{"compound": "manganese(II) chloride (MnCl2)", "space_group": "R-3m, No. 166", "system": "keeping the CoCl2 lattice", "method": "DFT-LDA", "elastic modulus C44 [GPa]": 16.12, "maximum local spin moment [μ_B]": 4.466, "polycrystalline Poisson's ratio ν (Hill average)": 0.336}
{"compound": "γ-dicalcium silicate", "space_group": "Pnma, No. 62", "method": "DFT-LDA", "theoretical energy band gap [eV]": 4.04}